DFT results

reaction CClBr2(g) → CBr2(g) + Cl(g) | B2GP-PLYP-D3(BJ)//ωB97X-D3(BJ) (remark: not checked against measurements) | bond dissociation energy at 0 K: 2.98 eV
gas-phase dissociation SeH(iPr) → SeH + iPr | CCSD(T)//ωB97X-D3(BJ) (remark: not checked against measurements) | bond dissociation energy at 0 K: 2.59 eV
reaction GeF3Cl(g) → GeF2Cl(g) + F(g) | ωB97M-V//ωB97X-D3(BJ) (remark: not checked against measurements) | bond dissociation energy at 0 K: 5.17 eV
gas-phase dissociation Ru(Me-amd)2(CO)2 → Ru(Me-amd)(CO)2 + Me-amd, Me-amd: N,N'-dimethylacetamidinato | B2GP-PLYP-D3(BJ)//ωB97X-D3(BJ) (remark: not checked against measurements) | bond dissociation energy at 0 K: 3.31 eV
the gas-phase dissociation GeMe3(NEt2) → GeMe3 + NEt2 | r2SCAN-D4//ωB97X-D3(BJ) (remark: not checked against measurements) | bond dissociation energy at 0 K: 2.87 eV
the gas-phase dissociation Ti(NH2) → Ti + NH2 | CCSD(T)//ωB97X-D3(BJ) (remark: not checked against measurements; a ground state's spin is unsure) | bond dissociation energy at 0 K: 3.26 eV
the gas-phase dissociation SiH2Me → SiH2 + CH3 | r2SCAN-D4//ωB97X-D3(BJ) (remark: not checked against measurements) | bond dissociation energy at 0 K: 2.92 eV
loss of H2O from AlH3(OH2) to give AlH3 in the gas phase | r2SCAN-D4//ωB97X-D3(BJ) (remark: not checked against measurements) | bond dissociation energy at 0 K: 0.80 eV
reaction CHFI(g) → CHI(g) + F(g) | PBE0-D3(BJ)//ωB97X-D3(BJ) (remark: not checked against measurements; a ground state's spin is unsure) | bond dissociation energy at 0 K: 5.02 eV
reaction HCN(g) → CN(g) + H(g), parent molecule: hydrogen cyanide | ωB97M-V//ωB97X-D3(BJ) (remark: not checked against measurements) | bond dissociation energy at 0 K: 5.64 eV
the gas-phase dissociation AlMe(OiPr) → AlMe + OiPr | r2SCAN-D4//ωB97X-D3(BJ) (remark: not checked against measurements) | bond dissociation energy at 0 K: 3.56 eV
reaction PbF4(g) → PbF3(g) + F(g) | B2GP-PLYP-D3(BJ)//ωB97X-D3(BJ) (remark: not checked against measurements) | bond dissociation energy at 0 K: 2.96 eV